DFT results

Hf2ZrTaS8 (C2/m), sheet, 2 layers by rev-vdW-DF2 → density of states N(E) averaged over approximately E_F ± 0.2 eV 0.383 states/eV per atom